Computed values

When tetragonal KLaTiRuO₆ [P4/mmm] ((2+2) SL) is calculated with MACE-MPA-0 (machine-learned potential), the volume is 12.5 Å³/atom. We ran GGA-PBEsol on trigonal Cd₂ZnS₃ [P3m1] and found that its volume is 22.9 Å³/atom.